Simulation summary

PBE run on MnFe₂B₂ [P4/mbm] finished: net magnetization = 1.15 μB per atom
r2SCAN run on NaRhTiO₄ [Cmc2₁] finished: net magnetization = 0.00 μB per atom
r2SCAN run on LiAlSi₂N₄ [I-4] finished: net magnetization = 0.00 μB per atom
optB88-vdW run on defect chalcopyrite ZnIn₂Te₄ finished: net magnetization = 0.00 μB per atom
r2SCAN run on Ba2PtH2 [I4/mmm] finished: net magnetization = 0.00 μB per atom
PBE run on Gd2Pt11 [P6/mmm] finished: net magnetization = 1.08 μB per atom
r2SCAN run on Na₃VS₄ [I-43m] finished: net magnetization = 0.00 μB per atom
r²SCAN+rVV10 run on Cs₄CdBi₂ [P4₂/mnm] finished: net magnetization = 0.00 μB per atom
r2SCAN run on YFe₆Co₇ [R-3c] finished: net magnetization = 2.04 μB per atom
PBE run on NaIr3O4 [Pm-3n] finished: net magnetization = 0.16 μB per atom
r²SCAN+U run on Co3TiO5 [C2/m] finished: net magnetization = 0.00 μB per atom
PBEsol run on Ag₃VS₄ [P-43m] finished: net magnetization = 0.00 μB per atom
r2SCAN run on Sr₅Fe₃O₁₀ [P4/mmm] finished: net magnetization = 0.00 μB per atom
r²SCAN+rVV10 run on BaIn₂Te₄ [I422] finished: net magnetization = 0.00 μB per atom
r2SCAN run on SrGdVO₄ [I4mm] (remark: the magnetic order is undecided) finished: net magnetization = 0.00 μB per atom
r²SCAN+D4 run on AlSbCl₈ [Cmcm] finished: net magnetization = 0.00 μB per atom
PBE run on CrV2N3 [P-62m] finished: net magnetization = 0.00 μB per atom
r2SCAN run on La2CdAl3 [R-3m] finished: net magnetization = 0.00 μB per atom
PBE run on Sr2FeTaO6 [I4/m] finished: net magnetization = 0.00 μB per atom
r2SCAN run on Rb₂Mo₃Se₇ [P321] finished: net magnetization = 0.00 μB per atom
r2SCAN run on TaNb₂ReOs₂ [P-3m1] finished: net magnetization = 0.00 μB per atom
r²SCAN+U run on Li₂CrO₃ [Fdd2] finished: net magnetization = 0.33 μB per atom
r2SCAN run on NiIrZnGa [F-43m] finished: net magnetization = 0.03 μB per atom
r2SCAN run on Sc2FeH2 [I4/mmm] finished: net magnetization = 0.00 μB per atom
r²SCAN+rVV10 run on Rb₂Hg₃Te₄ [P4₂/mcm] finished: net magnetization = 0.00 μB per atom
r²SCAN+rVV10 run on LuBiO3 [Ccc2] finished: net magnetization = 0.00 μB per atom
r²SCAN+rVV10 run on 2-MnP₄ finished: net magnetization = 0.00 μB per atom
r²SCAN+U+rVV10 run on VCl₂ [P-31c] finished: net magnetization = 0.00 μB per atom
r²SCANh run on BaHgO2 [C2/m] finished: net magnetization = 0.00 μB per atom
r2SCAN run on Ta₂O₅ [C2] finished: net magnetization = 0.00 μB per atom
r2SCAN run on Pb2CoTaO6 [I4mm] finished: net magnetization = 0.40 μB per atom
PBE run on LiPuPt [P6₃/mmc] finished: net magnetization = 0.00 μB per atom